Calculated properties

| Formula | Symmetry | Case | Functional | Mean NN distance [Å] | Film thickness t from the outermost nuclear positions [Å] | Shortest interatomic distance [Å] |
|---|---|---|---|---|---|---|
| ZrTiN2 | R-3m | (10-10) surface, 5.4 Å film | GGA-PBE | 1.996 | 4.241 | 1.921 |
| MoSi2-type Zr₂Pd(100) surface | I4/mmm, #139 | 6.6 Å thick layer | GGA-PBEsol | 2.733 | 4.857 | 2.712 |